First-principles data

formula, case, functional, remark, result
"initially bare Pd(111), after adsorbing 7.6 Br per nm²", "reaction Br(g) → Br(surface), 0.79 nm² cell", RPBE//r2SCAN+rVV10, "r2SCAN+rVV10 missed its lab check; a rebuilt layer, which a real surface needn't reach; its electronic state is in doubt; r2SCAN+rVV10's magnetism here may be an artefact", mean reaction energy (from zero up to this coverage) -1.90 eV
aqueous cleavage of the Si-O bond of Si(C(CH3)3)(CH3)2-OSiH3 (a cluster model of a silylated oxide or low-k film) by OH⁻, "with 3 extra explicit water molecules and 1 M etchant, via an associative route", LC-ωPBE-D3(BJ)/SMD//B3LYP-D4, this method missed its lab check; the change with temperature is unreliable, "log10 of the Eyring rate per bond in s⁻¹ (80 °C, 1 mol/L of etchant) -3.7"